Simulation summary

formula  space group  system  theory  summed spin population Σρ(C) [electrons]  summed spin population Σρ(Sc) [electrons]  summed spin population Σρ(Si) [electrons]
4H-SiC  P63mc  Sc on Si's site next to interstitial C, 4H polytype, charge 0, spin 1/2, on the quasi-cubic site of Si, about Cs symmetry  HSE06  0.71  0.14  0.14